Computed values

Calculations on the gas-phase dissociative ionization e⁻ + Fe(cod) → Fe⁺ + cod + 2 e⁻ (cod: 1,5-cyclooctadiene) with ωB97M-V//ωB97X-D3(BJ) (remark: not checked against measurements; spin-contaminated; a ground state's spin is unsure) yield a 0 K thermochemical limit for the reaction of 8.72 eV.